First-principles data

Within DFT (r2SCAN), a substitutional nickel impurity at the gold site (NiAu) in SnAuMg₂ [P4/mmm] (1 in 8) (remark: doubtful) is found to have a mean density of states in a window of roughly ±0.4 eV centred on EF of 0.310 states/eV per atom.